Task: estimate the SG4 result for Tl₃VO₄ in #44.
Answer: cell volume per atom 19 Å³ per atom

Q: What does MACE-MPA-0 (machine-learned potential) give for VRu2 in Immm (remark: without LO-TO splitting)?
A: The highest optical phonon frequency at Γ is 184 cm^-1.

Task: estimate the HLE17 result for Al2B6N5P3 in P3m1.
Answer: electron band mass 0.72 m_0

Task: estimate the HSE06 result for MoSi2-type Ti₂Zn in #139.
Answer: ΔE_f -0.2 eV per atom

Q: What does MACE-MPA-0 (machine-learned potential) give for Y₂Ag₄GaSi₃ in #38?
A: The shear modulus (VRH average) is 43.35 GPa, the Hill-averaged Young's modulus is 111.7 GPa, the highest Γ-point phonon frequency of the simulation cell is 448.4 cm^-1, the mixing energy relative to YAg₂Si₂ and YAg₂Ga₂ in the I4/mmm structure is -4.498 meV per atom, the isotropic Poisson ratio (VRH) is 0.288 and the longitudinal sound speed in the polycrystalline material is 4.682 km/s.

Task: estimate the r2SCAN result for HgPbCl₆ in #148 (at the lattice parameters of HgSnCl₆).
Answer: lowest optical-branch frequency at the BZ center (negative for an imaginary mode) 40.65 cm^-1

Q: What does PBEsol give for Sr₄SSe₃ in #123?
A: The bulk modulus is 47 GPa.

Q: What does r2SCAN give for wurtzite BeS in P63mc (+1.5% biaxial strain in the (11-20) plane, other dimensions held) (remark: without LO-TO splitting)?
A: The highest optical phonon frequency at Γ is 583 cm^-1.